## the third transition state in the aqueous cleavage of the Si-Si bond of Si(SiH3)2(OH)-SiH3 (a cluster model of silicon) by OH⁻, 1 further explicit water, etchant at 1 mol/L, associative path; at this point: H transfer
ωB97M-V/SMD//B3LYP-D4 results
IAO partial charge of the central Si: 1.08 e
IAO atomic charge on the departing Si atom: 0.03 e

## bare Ru(0001), reaction Hf(MeCp)2Me(OMe) → C14H19HfO* + H* (by C-H scission; Hf(MeCp)2Me(OMe) = methoxo(methyl)bis(methylcyclopentadienyl)hafnium) at a full inhibitor layer of bis(dimethylamino)dimethylsilane (bound by SiMe2(NMe2)2 → SiC6H17N2* + ½ H2; 1.9 per nm²), less one molecule per cell,, 1.57 nm² cell
optB88-vdW//r2SCAN+rVV10 results
remark: not checked against measurements
ETS − E(separated reactants): -0.75 eV
surface reaction barrier starting from the adsorbed state: 0.55 eV
ΔETS, inhibited minus uninhibited surface, each at its best site: 0.82 eV
ΔE, separated reactants → adsorbed products: -1.49 eV

## gaseous RhI, name: rhodium monoiodide
PBE0-D3(BJ)//ωB97X-D3(BJ) results
remark: not checked against measurements; probably a little low, as the bonds to iodine come out too short
vertical electron affinity EA_v: 1.57 eV
VDE (anion): 1.57 eV

## amorphous Ga2O3 (a-Ga2O3), O atom (bonded to 4 Ga at 1.83 to 2.24 Å), no defects, quench #3
r2SCAN meta-GGA results
remark: such values missed their lab check; a learned potential made the glass
¹⁷O C_Q: -4.20 MHz
quadrupolar asymmetry parameter ηQ: 0.36

## β-Si3N4(0001) surface terminated with 6.0 NH2 and 6.0 NH per nm², band of the C-H stretch of CH2 bonded to C and N (the lower in wavenumber of 2 such; 4 modes per cell) at the reacting site after the step N-H* + Hf(NEtMe)4 → N-Hf(NEtMe)3* + HNEtMe, 1.5 nm² supercell
DFT (PBEsol) results
remark: such values missed their lab check in r2SCAN+rVV10; the product may have lower forms
intensity-weighted mean harmonic frequency: 2805 cm^-1

## gas-phase DEA pathway of GaCl2(NH2) with GaCl2⁻ as the ionic fragment and NH2 as the neutral fragment
B2GP-PLYP-D3(BJ)//ωB97X-D3(BJ) results
remark: not checked against measurements
reaction threshold energy from thermochemistry at 0 K: 0.66 eV

## boron-doped wurtzite Al0.75Sc0.25N (8.33% of cation sites), (0001) film, 0% epitaxial strain, one Al32Sc12B4N48 SQS supercell
r2SCAN+rVV10 results
average Bader charge of Al: 2.49 e
average Bader charge of B: 2.25 e
average Bader charge of Sc: 1.88 e
average Bader charge of N: -2.32 e

## [WO2(C3H2O4)(OH)(H2O)]- in aqueous media, distorted octahedral, singlet, ligand bound by 2 carboxyl O; ligand, in any protonation state: malonate
B3LYP-D4/C-PCM with no outer waters results
distance from the most positive H to its bonded O atom: 0.971 Å
ZPVE: 258.5 kJ/mol
tungsten coordination number (CN): 6

## the aqueous cleavage of the Ge-N bond of Ge(OH)3-NH2 (a cluster model of the oxidised surface of a nitride of Ge) by HF2⁻, 3 further explicit waters, etchant at 1 mol/L, associative path
LC-ωPBE-D3(BJ)/SMD//B3LYP-D4 results
remark: this method missed its lab check
ΔG of the reactant complex vs. separated reactants (25 °C): 16.0 kJ/mol
first transition-state free energy referenced to the reactants at infinite separation (germanium–fluorine bond formation, 25 °C): 30.8 kJ/mol
ΔG(INT1, adduct) at 25 °C relative to separated reactants: -18.8 kJ/mol
Gibbs energy at 25 °C of the second transition state, where the germanium–fluorine bond forms, referenced to infinitely separated reactants: 11.1 kJ/mol
Gibbs free energy of the second intermediate (adduct) relative to the separated reactants at 25 °C: -21.4 kJ/mol
TS3 free energy vs. free reactants (Ge-N bond rupture, 25 °C): 11.2 kJ/mol

## breaking of the silicon-silicon bond in Si(SiH3)(OH)2-SiH3 (a molecular model of silicon) by the OH⁻ ion in water, 1 M etchant, 3 more waters treated explicitly, associative channel
ωB97M-V/C-PCM//B3LYP-D4 results
remark: this method missed its lab check
free energy of the product complex with respect to the isolated reactants at 25 °C: -124.3 kJ/mol

## amorphous phase of InGaZnO4 (3 K/ps quench), Ga atom (neighbours O at 1.84, 1.85, 1.88 and 1.89 Å; nearest metal Zn at 2.98 Å; 3.36 Å from the defect) at interstitial H (charge +1; as a hydroxyl; nearest metals Zn at 2.3 Å, In at 2.7 Å, In at 2.7 Å, In at 2.8 Å and Zn at 3.0 Å)
r2SCAN meta-GGA results
remark: not checked against measurements; a learned potential made the glass; without the cell's charged background, about 0.2 eV higher per unit of positive charge; with the core hole its sign may differ
initial-state ΔBE(Ga 1s) vs. the Ga mean in the defect-free film: -0.03 eV
initial-state Ga 1s core-level binding energy shift relative to the same atom in the defect-free structure: 0.36 eV

## gas-phase EI fragmentation pathway Y(NH2)2 + e⁻ → [Y(NH2)]⁺ + NH2 + 2e⁻
CCSD(T)//ωB97X-D3(BJ) results
remark: not checked against measurements
reaction threshold energy from thermochemistry at 0 K: 9.72 eV

## near-interface H interstitial in HfO2/Si(001), 2.2 Å into the amorphous HfO2 from interface 1, the upper (001) face of Si against HfO2, bonded to 1 O at charge +1, bonded to 1 Hf + 1 Si at charge -1, Fermi level at the VBM of Si, against H2 molecules
HSE06 hybrid DFT results
remark: one site in one model; its depth differs with its charge; not checked against measurements
formation energy of the -1 charge state: 1.73 eV

## layer-doped t-ZrO2 (P42/nmc, Sr cation fraction 6.25%, adjacent cation planes parallel to the polar phase's ac plane filled in succession, charge compensated by vacancies on 3.12% of the O sublattice), unstrained Zr30Sr2O62 supercell
r2SCAN meta-GGA results
remark: not checked against measurements
calculated energy gap (counting any defect levels): 4.17 eV

## C6H6 adsorbate layer on the mixed Mo–N termination of β-Mo2N(001), 1.62 nm² surface supercell
optB88-vdW//rev-vdW-DF2 results
remark: not checked against measurements; at best metastable in rev-vdW-DF2; a forced packing, past saturation
mean adsorption energy (per adsorbate, negative for favorable adsorption) at a surface density of 3.1 nm⁻²: -1.39 eV
mean adsorption energy (per adsorbate, negative for favorable adsorption) at a surface density of 3.7 nm⁻²: -0.40 eV

## clean Co(0001), surface Co atom (bonded to H and 9 Co, and to Si of the adsorbate; 0.1 Å above the adsorbate-free surface's top heavy atom) beside reacted SiHCl3 (split into Cl2Si (on Co), H (on Co) and Cl (on Co)), at a coverage of 1.19/nm²
r2SCAN ΔSCF on r2SCAN+rVV10 geometries results
remark: its lab check passed, but had no case like this; other products may be lower; about the mean of a spin-split line
cobalt 2p3/2 core-electron binding energy shift (ΔCEBE) from the same level in the substrate: -0.06 eV
Co 2p3/2 CLS in the initial-state approximation, relative to the substrate peak: -0.16 eV
ΔBE_final(Co 2p3/2) vs. substrate peak: 0.10 eV